Calculated properties

Formula  System  Method  Remark  Result
pristine (-111) facet of m-HfO₂  surface Hf atom (bonded to 6 O, and to N of the adsorbate; 0.9 Å below the adsorbate-free surface's top heavy atom) beside reacted SiH2(NHtBu)2 (split into C4H12NSi (on Hf and O) and C4H10N (on Hf)), surface concentration Γ = 0.76 nm⁻²  HSE06 ΔSCF on r2SCAN+rVV10 geometries  its lab check passed, but had no case like this; other products may be lower; less sure for a transition metal in a compound  core-level Hf 4f7/2 binding-energy shift (relative to the substrate's own line) 0.31 eV
α-cristobalite SiO2(101) with 4.9 single silanols per nm²  Hf atom (in C10H11HfO; bonded to O and 10 C, and to O of the surface) of the adsorbed product of the step O-Hf(C5H5)2Cl* + H2O → O-Hf(C5H5)2(OH)* + HCl (earlier: HfCp2Cl2 binds at O-H and loses Cl as HCl), coverage 0.61 per nm²  HSE06 ΔSCF on r2SCAN+rVV10 geometries  not checked against measurements; the product may have lower forms; less sure for a transition metal in a compound  core-level Hf 4f7/2 binding-energy shift (relative to Hf bonded to 2 Cl and 10 C in gaseous HfCp2Cl2) -0.21 eV